First-principles data

Al$_2$InPAs$_2$ (I$\bar{4}$m2, #119) by PET-MAD-S 1.6 (machine-learned potential) → Hill shear modulus 37.21 GPa, VRH-averaged elastic modulus E 94.16 GPa, elastic stiffness constant C$_{11}$ 123.5 GPa, elastic stiffness constant C$_{12}$ 27.31 GPa, elastic stiffness constant C$_{13}$ 49.96 GPa, elastic stiffness constant C$_{33}$ 99.80 GPa
Cd$_3$ZnS$_3$Se (Amm2, #38) by GGA-PBE → electron band mass 0.11 m_e
hexagonal niobium disilicide by GGA-PBEsol → density of electronic states g(E) within roughly 0.2 eV on either side of the Fermi level 0.391 states/eV per atom
wurtzite cadmium(II) telluride (P6$_3$mc, #186), (11$\bar{2}$0) slab, 13.8 Å thick film by r²SCAN → average nearest-neighbor distance 2.801 angstrom, slab thickness between the outermost nuclei 11.99 angstrom, shortest interatomic contact 2.765 angstrom
WMoIrCu5 (Amm2) by GGA-PBEsol → calculated bandgap energy 0.0 eV
TaTiW$_2$ intermetallic (P2/m, #10) by DFT-LDA → density of electronic states g(E) within roughly 0.4 eV on either side of the Fermi level 1.021 states/eV per atom
SiAl2 (P-3m1), (10-10) surface, 7.4 Å film by GGA-PBE → surface energy σ 0.8 J/m²
K$_3$TeF (R$\bar{3}$m, #166) by GGA-PBEsol → lattice parameter a 7.374 angstrom, length of lattice vector c 9.029 angstrom, mass density 3.092 g/cc, average nearest-neighbor distance 2.823 angstrom, average distance between F and its 6 nearest neighbours 2.607 angstrom
Ga$_2$NP (Pmn2$_1$, #31) by MACE-MPA-0 (machine-learned potential) → volume 16 Å³/atom
WC-type tantalum(IV) carbide, neutral point defect V$_{\mathrm{C}}$, tantalum-rich, 36 atoms/cell by DFT-LDA → formation enthalpy 0.4 eV
RbBi$_2$ intermetallic (I4$_1$/amd, #141) by GGA-PBEsol → lattice parameter a 6.668 angstrom, length of lattice vector c 9.708 angstrom, mass density 7.747 g/cc, average nearest-neighbor distance 3.529 angstrom, average distance between Rb and its 16 nearest neighbours 3.992 angstrom
Nb$_2$Ta$_2$Na$_3$KO$_{12}$ (P$\bar{4}$m2, #115) by GGA-PBE → maximum phonon frequency at Γ (simulation cell) 913.1 cm-1
GeSb$_2$Se$_2$Te$_2$ (R3m, #160), neutral point defect V$_{\mathrm{Te}}$ (next to 6 Sb), 28-atom cell, μ$_i$ = μ$_i$(pure element) by rev-vdW-DF2 → formation enthalpy 1.6 eV
Al$_2$PAs (R3m, #160), point defect S$_{\mathrm{P}}$, site fraction 1/7 by GGA-PBE → substitutional energy 0.5 eV
In$_5$P$_2$AsSb$_2$ (Cm, #8), (010) slab, 8.7 Å thick film by r²SCAN → surface energy σ 0.5 J/m²
hafnium tin sulfide (HfSnS$_4$) (C2/m, #12), 2D form, 2-layer by PBE+D3(BJ) → calculated bandgap energy 0.3 eV
calcite-type gallium orthoborate by HSE03 → calculated maximum bandgap in the neighbourhood of the Fermi energy 5.986 eV, calculated energy gap between occupied and unoccupied states 5.986 eV
wurtzite InN (P63mc) by DFT-LDA → heat of formation -0.2 eV per atom; vs measured: formation enthalpy = -0.0911 eV/atom (298 K)
NaBi (P4/mmm), neutral O interstitial, 32-atom cell, Bi-rich by r2SCAN+D3(BJ) (remark: doubtful: it includes the strain energy of another functional's geometry) → formation enthalpy -2.3 eV
tetragonal lead(II) titanate, at a (001) biaxial strain of +2% by AM05 → calculated maximum bandgap in the neighbourhood of the Fermi energy 1.669 eV, calculated energy gap between occupied and unoccupied states 1.669 eV
NiAu intermetallic (C2/m, #12), (001) slab, 12.9 Å thick film by GGA-PBEsol → average nearest-neighbor distance 2.523 angstrom, slab thickness between the outermost nuclei 11.34 angstrom, shortest interatomic contact 2.425 angstrom
cotunnite strontium difluoride, (001) slab, 14.8 Å thick film by revPBE → EA 1.0 eV
Li4SiGeO6 (Cm), (010) surface, 14.2 Å film by GGA-PBEsol → EA 1.9 eV
niobium tungsten molybdenum silicide (NbW$_2$MoSi$_8$) (Cmmm, #65) by r²SCAN (remark: doubtful: it includes the strain energy of another functional's geometry) → heat of formation -0.4 eV per atom
polar orthorhombic zirconium(IV) oxide, (100) slab, 5.3 Å thick film by GGA-PBEsol → ionization potential 7.4 eV
B$_2$CTe, 2D form by r²SCAN (remark: doubtful) → WF 2.9 eV
In$_{10}$SbP$_3$As$_6$ (P1, #1) by PET-MAD-S 1.6 (machine-learned potential) → Hill shear modulus 25.40 GPa, VRH-averaged elastic modulus E 66.30 GPa, maximum phonon frequency at Γ (simulation cell) 307.3 cm-1, mixing enthalpy with respect to C2 In$_5$P$_2$As$_3$ and C2 In$_5$Sb$_2$As$_3$ 6.469 meV/atom, Poisson's ratio from the Hill-averaged bulk and shear moduli 0.305, estimated Vickers hardness (empirical correlation) 3.836 GPa
AlIn$_4$P$_3$As$_2$ (R3m, #160) by GGA-PBEsol → heat of formation -0.2 eV per atom
titanium monoaluminide (TiAl) (C2/m, #12) by GGA-PBE (remark: doubtful: it includes the strain energy of another functional's geometry) → heat of formation -0.3 eV per atom; vs measured: TiAl (P4/mmm): formation enthalpy = -0.3773 eV/atom (298 K)
MnP-type tungsten monophosphide, (001) slab, 12.5 Å thick film by r²SCAN → density of electronic states g(E) within roughly 0.2 eV on either side of the Fermi level 0.486 states/eV per atom
titanium trialuminide (TiAl$_3$) (C2/m, #12), point defect Na$_{\mathrm{Ti}}$, site fraction 1/8 by r²SCAN → density of electronic states g(E) within roughly 0.4 eV on either side of the Fermi level 0.328 states/eV per atom
Cs6O2ICl (P-6m2) by GGA-PBE → heat of formation -1.4 eV per atom